{"compound": "Cl/Al(110) (single adatom)", "method": "transition-state theory on RPBE with r2SCAN+rVV10's prefactor", "remark": "the same calculation in r2SCAN+rVV10 missed its lab check on barriers", "rate per path of hopping in the easiest direction (25 °C) [s⁻¹]": 1.5e+09, "rate per path of hopping in the easiest direction (100 °C) [s⁻¹]": 6.2e+09, "rate per path of hopping in the easiest direction (250 °C) [s⁻¹]": 3e+10, "rate per path of hopping in the easiest direction (400 °C) [s⁻¹]": 7.3e+10}
{"compound": "the gas-phase abstraction Si(CH3)3(N(CH3)2) + Br → Si(CH3)3(N(CH2)(CH3)) + HBr", "method": "collision-limit rate theory on ωB97M-V//ωB97X-D3(BJ)", "remark": "no saddle was found, and the real rate may be far lower", "log10 of an upper bound on the rate constant in cm³ molecule⁻¹ s⁻¹ (100 °C, high-pressure limit)": -10.4, "log10 of an upper bound on the rate constant in cm³ molecule⁻¹ s⁻¹ (200 °C, high-pressure limit)": -9.9, "log10 of an upper bound on the rate constant in cm³ molecule⁻¹ s⁻¹ (300 °C, high-pressure limit)": -9.6, "log10 of an upper bound on the rate constant in cm³ molecule⁻¹ s⁻¹ (400 °C, high-pressure limit)": -9.5}
{"compound": "amorphous InGaZnO_x (In/Ga/Zn molar ratio 10/1/1)", "system": "In atom (bonded to 6 O; 3.17 Å from the defect) at interstitial H (charge -1; as a hydroxyl; nearest metals Ga at 2.5 Å, In at 2.7 Å, In at 2.9 Å, In at 2.9 Å and In at 2.9 Å)", "method": "HSE06 on r2SCAN geometries", "remark": "such values missed their lab check, which had only other elements; a learned potential made the glass; metals trap two of the electrons, and in HSE06 such forms are almost never as stable as charge +1", "quadrupole coupling C_Q of ¹¹⁵In [MHz]": -346}
{"compound": "dissociation of adsorbed SiH2Cl2 into adsorbed SiH2Cl and Cl on PF3-precovered Ni/Si-terminated NiSi(111) (2.6 PF3/nm²)", "system": "1.16 nm² cell", "method": "rev-vdW-DF2", "remark": "this method missed its lab check on clean surfaces' barriers; the saddle is mainly another motion than the bond's breaking", "activation barrier from the adsorbed reactant [eV]": 0.59, "reverse activation barrier from the separately adsorbed products [eV]": 2.04, "energy of the transition state relative to the gas-phase reactant [eV]": 0.24}